Computed values

With LAK on r2SCAN geometries, we obtain for a Zn atom (bonded to 5 O at 1.97 to 2.26 Å) in non-crystalline In–Ga–Zn oxide with [In]:[Ga]:[Zn] = 5:1:3 (sample 6, generated by quenching, no defect introduced) (remark: such values missed their lab check; a learned potential made the glass) a ⁶⁷Zn NMR quadrupolar coupling parameter C_Q of 22.8 MHz.
With DFT-HSE06, we obtain for a Hf-on-In substitution next to a Zn-on-In substitution in bixbyite In2O3 (charge +1, spin 1/2, on the In site with 6 O at a mean 2.19 Å and the In site with 6 O at a mean 2.19 Å, about C1 symmetry, nucleus: O with 1 Zn at 2.06 Å and 3 In at 2.24 to 2.34 Å, 2.6 Å from the atom with the most spin) (remark: a lower, rearranged state exists) a principal component of A(¹⁷O) with the smallest absolute value of 11.8 MHz, a ¹⁷O principal hyperfine coupling constant (middle by magnitude) of 12.2 MHz, a largest-magnitude principal value of the ¹⁷O hyperfine tensor of -155 MHz and a core spin-polarisation contribution to A_iso(¹⁷O) of 49.0 MHz.
With LC-ωPBE-D3(BJ)/SMD//B3LYP-D4 with no outer waters, we obtain for the aqueous conversion of [Ta(C7H4O3)(OH)3(H2O)] (distorted octahedral, singlet, ligand bound by 1 carboxyl O and 1 phenolic O) to [Ta(C7H5O3)(OH)4(H2O)] (octahedral, singlet, ligand bound by 1 carboxyl O, protonated at phenolic O) (balanced by liquid water; ligand, in any protonation state: salicylate) (remark: not checked against measurements) a standard Gibbs free energy change at 25 °C of 19.6 kJ/mol.
Calculations on a Ga atom (with a share of the trapped electrons; neighbours O at 1.95, 2.04 and 2.15 Å; nearest metal Ga at 2.50 Å; 1.75 Å from the defect) at an O vacancy holding one H (charge -1; as H on metal; the missing O was bonded to 3 Ga; nearest metals Ga at 1.8 Å, Ga at 1.8 Å, Ga at 2.0 Å, Ga at 3.3 Å and Ga at 3.6 Å) in a-InGaO (In:Ga = 1:5) with HSE06 ΔSCF on r2SCAN geometries (remark: not checked against measurements; a learned potential made the glass; metals trap two of the electrons, and in HSE06 such forms are almost never as stable as charge +1; without the cell's charged background, about 0.2 eV higher per unit of positive charge) yield a ΔBE(Ga 2p) relative to the Ga mean in the defect-free film of -0.54 eV.
With PW6B95-D3(BJ)//ωB97X-D3(BJ), we obtain for the product complex of the gas-phase protolysis MoH(O)2I + H2 → MoH2(O)2 + HI (singlet) (remark: not checked against measurements) a relative enthalpy ΔH at 298 K (isolated reactants taken as zero) of 96.5 kJ/mol.
Calculations on a substitutional C dopant next to a substitutional Sb dopant in diamond cubic Si (Fd-3m, cubic) (spin magnetic moments of 1 and 0 μB in charge states 0 and -1, respectively) with DFT-r2SCAN (remark: one charge would lose its carrier to a band) yield a mass-weighted atomic displacement between the relaxed 0 and -1 charge states of 1.47 amu^½ Å and a maximum atomic displacement between charge states 0 and -1 of 0.28 Å.
With ωB97M-V//ωB97X-D3(BJ), we obtain for gaseous NbF5(SMe2) (name: (dimethyl sulfide)pentafluoroniobium) a Nb 4d component of the MO hosting the attached electron after geometry relaxation of the anion of 70 %, a F 2p component of the MO hosting the attached electron after geometry relaxation of the anion of 19 %, a share of the attached electron's orbital in the relaxed anion not accounted for by the isolated atoms' occupied shells of 9 % and a root-mean-square orbital radius r_rms of the excess electron (relaxed anion) of 1.4 Å.
Calculations on an O atom (bonded to C; O-C 1.15 Å) of intact adsorbed Mo(CO)6 on adsorbate-free hexagonal La2O3(0001) (coverage 0.83 × 10¹⁴ cm⁻²) with HSE06 ΔSCF on r2SCAN+rVV10 geometries (remark: not checked against measurements; a bond of the surface opens; a little less sure, as it converged slowly) yield a ΔE_B(O 1s) vs. O bonded to C in gas-phase molybdenum hexacarbonyl of -2.36 eV.
With optB86b-vdW on r2SCAN geometries, we obtain for a Sc-on-Mo substitution in hexagonal MoP (P-6m2, hexagonal) (remark: not checked against measurements) a solution energy of Sc relative to bulk Sc and bulk Mo of -0.70 eV.
With HISS, we obtain for a Cu-on-B substitution in cubic BN (spin magnetic moments of 3 and 2 μB in charge states +1 and 0, respectively) a mass-weighted atomic displacement between the relaxed +1 and 0 charge states of 0.66 amu^½ Å and a maximum atomic displacement between charge states +1 and 0 of 0.05 Å.
Calculations on the reaction SiF4(g) → SiF3* + F* (dissociative adsorption; SiF3 goes to the Si atom and F to the C atom) at an atom of a step's edge and the lower terrace's nearest (bare Si and bare C) on otherwise hydrogen-covered (000-1) face of 4H-SiC with bilayer steps (2.62 nm² slab cell) with transition-state theory on r2SCAN+rVV10 (remark: this method missed its lab check on barriers; a barrierless path may exist; a lower path may exist) yield a log10 of the reaction rate per free site in s⁻¹ from the gas at 1 Torr and 1100 °C of 0.2, a log10 of the reaction rate per free site in s⁻¹ from the gas at 1 Torr and 1350 °C of 0.7 and a log10 of the reaction rate per free site in s⁻¹ from the gas at 1 Torr and 1600 °C of 1.1.
Calculations on wurtzite GaN with 4.17% Zn and 4.17% Sn on the cation sublattice (unstressed, one Ga44Zn2Sn2N48 SQS, +P to −P along the lowest unconstrained path located, 48 f.u. switched) with DFT (LDA) (remark: not checked against measurements) yield a polarization switching barrier of 115.9 meV per formula unit.
Calculations on a Ca-on-Zr substitution in m-O2Zr (charge -1, spin 1/2, about C1 symmetry, nucleus: O with 3 Zr at 2.05 to 2.22 Å, 2.68 Å from the atom with the most spin) with r2SCAN on HSE06 geometries (remark: this charge is never the stable one) yield an oxygen-17 quadrupole coupling constant (QCC) of -1.68 MHz and a site spin magnetisation (Voronoi-cell integration) of 0.075 electrons.
Calculations on an unsupported (001) nanosheet comprising 6 cationic layers of antipolar Pbca-Hf0.5Zr0.5O2 (orientation referred to a 10.0 × 5.2 × 5.1 Å cell, alternate Hf and Zr planes, clean slab, 1 Sr replacing Hf and 1 O vacancy per 53 Å² lateral cell, dopants at the surface cation layer) with r2SCAN+rVV10 (remark: this method missed its lab check; the doped film is only metastable with the dopants in the middle; includes a rearrangement of a face with the dopants in the middle) yield a segregation energy relative to the film centre, negative if favourable of -2.432 eV per Sr.
Calculations on an O atom (bonded to 2 In and 2 Zn; 3.09 Å from the defect) at an O vacancy (charge +2; the missing O was bonded to 4 Zn; nearest metals Zn at 2.0 Å, Zn at 2.1 Å, Zn at 2.3 Å, Zn at 2.5 Å and Zn at 3.5 Å) in a-InZnO (In:Zn = 1:2) with DFT-r2SCAN (remark: such values missed their lab check; a learned potential made the glass; includes a lasting rearrangement of the glass) yield a ¹⁷O quadrupolar coupling constant C_Q of -2.48 MHz and an electric-field-gradient (EFG) asymmetry η of 0.35.
With r2SCAN+rVV10, we obtain for the reaction O-B(OiPr)2* + H2O → O-B(OH)(OiPr)* + iPrOH (co-reactant's ligand exchange; following O-H* + B(OiPr)3 → O-B(OiPr)2* + iPrOH; the grafted B is bonded to one O of the surface) on hydroxylated α-cristobalite SiO2(101) (single silanols, 4.9 OH/nm²) (periodic cell with a 1.63 nm² cross section) an E_HOMO (slab, vs. vacuum, before reaction) of -7.16 eV, a slab LUMO energy relative to vacuum before the reaction step of -1.27 eV and a Δμ_z per cell at the TS relative to the surface before reaction (z along the outward normal) of 0.08 e Å.